Calculations on substitutional N at the O site in amorphous InGaZnO4 quenched at 3 K/ps (host O site with Zn/Ga/In/In neighbours originally at 1.96/2.02/2.19/2.26 Å) with HSE06 (remark: a learned potential made the glass; not checked against measurements, and a related check on crystals missed; one site in one model) yield a reaction energy of filling the O vacancy (negative if favourable) (from ½N2, charge 0 when empty and -1 when filled, Fermi level at the conduction band minimum) of -0.41 eV and a reaction energy of filling the O vacancy (negative if favourable) (from ½N2, charge +2 when empty and -1 when filled, Fermi level at the conduction band minimum) of 0.22 eV.